First-principles data

gaseous C7H21O4Si4 (SMILES C[Si]1O[Si](C)(C)O[Si](C)(C)O[Si](C)(C)O1) was studied in ωB97M-V//ωB97X-D3(BJ) (remark: not checked against measurements), where its AIE equals 5.41 eV.

A Zn atom (bonded to 5 O at 1.97 to 2.22 Å) in a-In–Ga–Zn–O with cation ratio In:Ga:Zn = 2:1:2 (undefected host, quenched structure no. 3) was studied in r2SCAN with semicore states (remark: such values missed their lab check; a learned potential made the glass; the sign means little, as η is near 1), where its ⁶⁷Zn NQCC (C_Q) equals -20.5 MHz.

Mn_Zn at the (0001) I2 stacking fault in ZnO (zinc oxide) (P6₃mc, hexagonal) (in the q = 0 charge state) was studied in HSE06 on r2SCAN geometries (remark: not checked against measurements), where its ΔE_seg (site adjacent to the fault plane, nearest position, negative = segregation favored) equals -0.019 eV.

Al(CH₃CH(CH₂)CH₃)2(acac)(ads) on RhAl(110) (Al/Rh termination) (acac: acetylacetonate) was studied in rev-vdW-DF2, where its smallest bond length between H of the adsorbate and Rh of the surface equals 1.91 Å, its smallest bond length between C of the adsorbate and Rh of the surface equals 2.18 Å, its smallest bond length between O of the adsorbate and Al of the surface equals 1.89 Å, its smallest bond length between C of the adsorbate and Al of the surface equals 2.54 Å, its largest Al-C bond length inside the adsorbate equals 1.98 Å and its longest C–C bond in the adsorbed species equals 1.54 Å.

The removal of one surface atom as ZrCl4(g) on (-111) surface of hydroxylated monoclinic ZrO₂, 4.5 bridging OH groups per nm², following adsorption of 4.5 HCl per nm² (periodic surface cell, 1.33 nm² in area) was studied in RPBE//r2SCAN+rVV10 (remark: not checked against measurements; a rebuilt layer, which a real surface needn't reach; an upper bound), where its lowest removal energy found among the sites, with any ligands supplied by the surface equals 3.43 eV.

Within transition-state theory on r2SCAN+rVV10 with RPBE's prefactor, a single Ni adatom at an A step (with a square microfacet) of Ni(111) (remark: this method missed its lab check on barriers; only a scale, as the barrier is under 3 kT) is found to have a per-path rate constant for adatom hopping on the terrace at 250 °C of 1.3e+11 s⁻¹ and a per-path rate constant for adatom hopping on the terrace at 400 °C of 2.4e+11 s⁻¹.

An H atom (of a hydroxyl; nearest O at 0.988 and 1.71 Å; its O has In at 2.17 Å (which has 6 O), In at 2.24 Å (6 O), In at 2.28 Å (6 O)) at interstitial H (charge +1; as a hydroxyl; nearest metals In at 2.3 Å, Ga at 2.6 Å, In at 2.6 Å, In at 2.7 Å and Ga at 2.9 Å) in a-In–Ga–Zn–O with cation ratio In:Ga:Zn = 2:2:1 was studied in LAK on r2SCAN geometries (remark: such values missed their lab check, which had only other elements; a learned potential made the glass), where its C_Q(²H) equals 0.221 MHz and its electric-field-gradient (EFG) asymmetry η equals 0.05.

Substitutional scandium (ScAu) in face-centered cubic Au was studied in DFT-PBEsol (remark: this method missed its lab check), where its isotropic elastic dipole (positive for lattice expansion) equals 1.9 eV.

monoclinic (P21/c) ZrO2 with Nd on 12.5% of the cation sites and compensating vacancies on 3.12% of the O sites (stress-free, one quasi-random Zr28Nd4O62 cell) was studied in HSE06 on r2SCAN+rVV10 geometries (remark: not checked against measurements; the polar phase is strongly distorted; 4f levels left out), where its highest occupied state relative to that of the ferroelectric Pca2_1 phase (anion alignment) equals -0.11 eV and its CBM position referenced to the CBM of the polar Pca21 phase, using anion alignment equals -0.21 eV.

the polar Pca2₁ phase of HfO₂ with 3.12 cat.% Mg and compensating vacancies on 1.56% of O sites (lattice-matched to the polar phase's (111) plane under -2% biaxial strain, own minimum-energy orientation, cation disorder from a single Hf₃₁MgO₆₃ SQS) was studied in HSE06 on r2SCAN+rVV10 geometries (remark: not checked against measurements), where its computed bandgap energy (counting any defect levels) equals 5.40 eV.

the reaction Mo(N(CH3)2)4(g) + 2 SiH3N(CH3)2(g) → MoSi2(s) + 6 HN(CH3)2(g) was studied in optB88-vdW//rev-vdW-DF2 (remark: this method missed its lab check, putting depositions too far uphill), where its electronic contribution to the reaction energy equals -2.09 eV, its Gibbs free energy of reaction at 200 °C and 1 bar partial pressure of each gas equals -3.60 eV, its Gibbs free energy of reaction at 300 °C and 1 bar partial pressure of each gas equals -4.00 eV and its Gibbs free energy of reaction at 400 °C and 1 bar partial pressure of each gas equals -4.39 eV.

An O atom (neighbours Zn at 1.93 Å (which has 3 O), Zn at 2.03 Å (4 O), Zn at 2.07 Å (3 O), Zn at 2.14 Å (4 O); 3.1 Å from the defect) at an O vacancy holding one H (charge 0; as H on metal; the missing O was bonded to 4 Zn; nearest metals Zn at 1.7 Å, Zn at 2.1 Å, Zn at 2.2 Å, Zn at 2.7 Å and Ga at 3.2 Å) in amorphous gallium-zinc oxide (1:5 Ga:Zn) was studied in HSE06 on r2SCAN geometries (remark: a learned potential made the glass; it may ionize in a larger cell; this form is never the stable one in HSE06), where its s-like net spin within the atom's PAW radius equals 0.014 electrons and its α minus β p-electron population in the atom's PAW sphere equals 0.033 electrons.

adsorbed CH₂ICH on W(110) was studied in rev-vdW-DF2 (remark: this method missed its lab check; some starts fell apart, so it may be short-lived), where its formation energy relative to CH₄(g), HI(g) and H₂(g) equals 0.52 eV.

Within r2SCAN+rVV10, the removal of one surface atom as MoF6(g) on F-covered Mo(110) at a coverage of 21.5 F atoms/nm², starting from the clean surface (periodic surface cell, 0.84 nm² in area) (remark: not checked against measurements; a rebuilt layer, which a real surface needn't reach; an upper bound) is found to have a lowest removal energy found among the sites, with any ligands supplied by the surface of 0.87 eV.

Within r2SCAN+rVV10, Ti-site-substituted CaTiO₃ in the perovskite structure (3 Hf per 8 f.u.) (SG P1, 1 SQS cell, unstressed, pc axes a ≤ b ≤ c) (remark: not checked against measurements; the cell is polar, so this may be a frozen ferroelectric's response; includes local shifts around the defects) is found to have a point-charge polarization with formal ionic charges of 5.9 μC/cm².

A nitrogen interstitial (Nᵢ) in Nb-Al compound Nb₃Al (Pm-3n, cubic) was studied in LAK + defect scattering theory (remark: not checked against measurements; the lattice has imaginary phonons in one or more functionals; may not be converged with the cell's size; may depend on the cell's size), where its specific residual resistivity (dilute limit) equals 59.5 μΩ cm per at.%.

Within rev-vdW-DF2 on r2SCAN+rVV10 geometries, one triplet O2 molecule in ordinary-density a-SiO₂ constructed with a bond-switching algorithm (remark: the same calculation in r2SCAN+rVV10 missed its lab check on average over such films; the glass is a bond-switching model; the search can miss sites where the gas takes an electron or reacts) is found to have a median permeation barrier over 5 cells (highest point on the lowest-barrier path through the glass, relative to the free gas) of 0.57 eV.

Site-exchange disorder in Cu-Al compound Cu₃Al (Pmmn, orthorhombic) (long-range order parameter S = 0.75, with 1 fully ordered and 0 fully disordered, static lattice, directionally averaged) was studied in r2SCAN + Kubo-Greenwood on PBEsol geometries (remark: not checked against measurements), where its residual resistivity ρ_0 equals 12.2 μΩ·cm.

RuO4 adsorbed on a full inhibitor layer of bis(dimethylamino)dimethylsilane (bound by SiMe2(NMe2)2 → SiC6H17N2* + ½ H2; 1.9 per nm²) on bare Ru(0001) slab (1.57 nm² of surface per supercell) was studied in rev-vdW-DF2//r2SCAN+rVV10 (remark: not checked against measurements; the adsorbed precursor is ionized, so this holds only at about one per cell), where its adsorption energy of the intact molecule, negative when bound equals -1.30 eV.

A Si dangling bond (backed by three Si, a centre of the Pb family) near the interface of Si4O5N2 on Si(001) (0.9 Å into the Si from interface 1, total charge 0, reaction: Si• + H2 → Si-H + H) was studied in DFT (r2SCAN) (remark: one path at one site in one model; the released atom ends up bonded, not free; the reactants have a lower arrangement; only H's modes are counted; the same calculation in HSE06 missed its lab check), where its ΔZPE of the forward barrier for H equals -0.113 eV, its ΔZPE of the forward barrier for D equals -0.080 eV, its ΔZPE of the reverse barrier with hydrogen equals -0.108 eV, its zero-point vibrational energy correction to the reverse activation barrier, deuterium isotope equals -0.077 eV, its ZPE correction to the reaction energy (H) equals -0.005 eV and its ΔZPE of reaction for D equals -0.003 eV.

Substitutional molybdenum (MoZr) in Zr (P6₃/mmc, hexagonal) was studied in PBEsol on r2SCAN geometries (remark: not checked against measurements), where its E_sol(Mo) vs. bulk Mo equals 1.13 eV.

Within PBE0-D3(BJ)//ωB97X-D3(BJ), gaseous TeHI (name: hydridoiodotellurium) (remark: not checked against measurements; probably a little low, as the bonds to iodine come out too short) is found to have a vertical electron affinity of 0.98 eV and a vertical detachment energy of the anion of 2.58 eV.

the dissociation of an isolated WFCl₄ molecule into WFCl₃ and Cl⁻ upon capture of a free electron was studied in ωB97M-V//ωB97X-D3(BJ) (remark: not checked against measurements), where its thermochemical threshold at 0 K equals -0.63 eV.

Within scalar-relativistic r2SCAN, a free pair of neutral zinc and thallium atoms (lowest state found, V(r)/(Z_1Z_2e²/4πε_0r)) (remark: not checked against measurements) is found to have a screening function at an interatomic distance of 0.35 Å of 0.0847, a screening function at an interatomic distance of 0.4 Å of 0.0664, a screening function at an interatomic distance of 0.45 Å of 0.0528, a screening function at an interatomic distance of 0.5 Å of 0.0422, a screening function at an interatomic distance of 0.6 Å of 0.0266 and a screening function at an interatomic distance of 0.7 Å of 0.0174.